First-principles data

[r2SCAN] AgAs2 (P21/c): hole mass (at 17° from the normal to the ab plane) = 0.25 m_e, hole mass (along b) = 0.45 m_e, hole mass (at 17° from a) = 1.4 m_e
[r2SCAN] MnSc2Si2 (P4/mbm): quadrupole coupling size (Mn) = 34.4 MHz, highest NQR line (Mn) = 10.3 MHz, field gradient Vzz (Si) = -2.45 ×10²¹ V/m², field gradient's asymmetry (Si) = 1